DFT results

A freestanding 1.73 nm (100) film of NbAs (space group No. 109) (10-atomic-layer-thick film) was studied in RPBE on rescaled r2SCAN geometries (remark: this method missed its lab check on elements' work functions), where its work function equals 4.38 eV.